First-principles data

r2SCAN meta-GGA predicts that molybdenum monocarbide (F-43m) has a density of electronic states g(E) within roughly 0.2 eV on either side of the Fermi level of 0.612 states/eV per atom and a ⟨v<sub>F</sub>⟩ of 3.781 10⁵ m/s.

r2SCAN meta-GGA gives Hf3 Nb1 (Pmm2) a density of electronic states g(E) within roughly 0.2 eV on either side of the Fermi level of 0.868 states/eV per atom and a ⟨v<sub>F</sub>⟩ of 3.571 10⁵ m/s.

PBE+D3(BJ) predicts that WNbS3Se (P3m1) (at the lattice parameters of WVS3Se) has a density of electronic states g(E) within roughly 0.2 eV on either side of the Fermi level of 0.432 states/eV per atom.

DFT (PBEsol) predicts that Li2NbSe2 (P-4m2) has a density of electronic states g(E) within roughly 0.2 eV on either side of the Fermi level of 0.734 states/eV per atom.

DFT (PBEsol) predicts that Co4 Fe3 Pt1 (Cmmm) (uniaxially strained by +1.2% along [001]) has a density of electronic states g(E) within roughly 0.2 eV on either side of the Fermi level of 0.645 states/eV per atom, a spin polarization near E<sub>F</sub> of -47.44 %, a highest spin magnetic moment among all atomic sites of 2.753 μB, an E<sub>strain</sub> of 0.547 meV atom⁻¹ and a σ (uniaxial, tension positive) of 1.637 GPa.

DFT (PBEsol) gives Ge2 Hg2 Mn1 (Fmmm) (remark: not the ground state) a density of electronic states g(E) within roughly 0.2 eV on either side of the Fermi level of 0.390 states/eV per atom, a spin polarization near E<sub>F</sub> of 46.19 % and a highest spin magnetic moment among all atomic sites of 0.778 μB.

DFT (PBE) gives Nb1 Re1 S2 Te2 (P-6m2) a density of electronic states g(E) within roughly 0.2 eV on either side of the Fermi level of 0.985 states/eV per atom.

DFT (PBE) gives Ga1 In1 N1 Sb1 (R3m) (+2% isotropic strain within the (0001) plane) a density of electronic states g(E) within roughly 0.2 eV on either side of the Fermi level of 0.185 states/eV per atom and a mean in-plane normal stress in the tension-positive convention of 2.325 GPa.

DFT (PBE) gives As2 Pd2 Sr1 (I4/mmm) (P = 2 GPa) a density of electronic states g(E) within roughly 0.2 eV on either side of the Fermi level of 0.394 states/eV per atom.

DFT (PBEsol) predicts that Hg1 O6 Os1 Sr2 (Fm-3m) has a density of electronic states g(E) within roughly 0.2 eV on either side of the Fermi level of 0.440 states/eV per atom, a spin polarization near E<sub>F</sub> of 97.85 % and a highest spin magnetic moment among all atomic sites of 1.288 μB.

DFT-LDA gives C1 Nb1 Si1 Ta1 (R3m) a density of electronic states g(E) within roughly 0.2 eV on either side of the Fermi level of 0.655 states/eV per atom and a ⟨v<sub>F</sub>⟩ of 5.074 10⁵ m/s.

DFT (PBEsol) gives Co1 Cu3 (Pmm2) a density of electronic states g(E) within roughly 0.2 eV on either side of the Fermi level of 0.838 states/eV per atom, a spin polarization near E<sub>F</sub> of -55.10 %, a G<sub>VRH</sub> of 65.82 GPa, a polycrystalline Young's modulus (Hill) of 175.9 GPa, a highest spin magnetic moment among all atomic sites of 1.413 μB and a direction-averaged Drude plasma frequency of 5.978 eV.